Computed values

Formula & Symmetry & System & Theory & Remark & Result & experiment \\
\hline
tetragonal TiHf$_2$SiO$_8$ & I$\bar{4}$m2 & - & mBJ & - & hole mass (harmonic mean over directions) 6.668 m_e & - \\
wurtzite GaN & P6$_3$mc & under biaxial strain of +1% in the (0001) plane & DFT-PBE & - & hole mass (harmonic mean over directions) 0.358 m_e; energy relative to the unstrained cell 2.854 meV/atom; mean in-plane stress, positive in tension 3.849 GPa & unstrained GaN (hexagonal, P63mc): hole mass = 0.6 m_e (298 K) \\
cubic AlCsS$_2$ & Fd$\bar{3}$m & - & WC & doubtful & hole mass (harmonic mean over directions) 0.913 m_e & - \\
rhombohedral Tl$_3$SbTe$_3$ & R3m & under +4.5% shear between [1$\bar{1}$00] and [0001] & PW91 & - & hole mass (harmonic mean over directions) 0.417 m_e & - \\
alpha-Si$_3$N$_4$ & - & ε$_{biax}$ = -3% in the (0001) plane, all other strains zero & DFT-PBEsol & - & hole mass (harmonic mean over directions) 1.488 m_e; mean in-plane stress, positive in tension -17.89 GPa & - \\
hexagonal AlBaBO$_3$F$_2$ & P$\bar{6}$2c & +0.75% uniaxial deformation along [0001] & WC & doubtful & hole mass (harmonic mean over directions) 5.309 m_e & - \\
monoclinic In$_2$SiGeO$_7$ & Cm & -1.6% uniaxial deformation along [001] & DFT-PBE & doubtful & hole mass (harmonic mean over directions) 2.187 m_e & - \\
ZnSnF6 & Pm & -1% biaxial strain in the (100) plane & r²SCAN+D3(BJ)-ATM & doubtful & hole mass (harmonic mean over directions) 7.546 m_e & - \\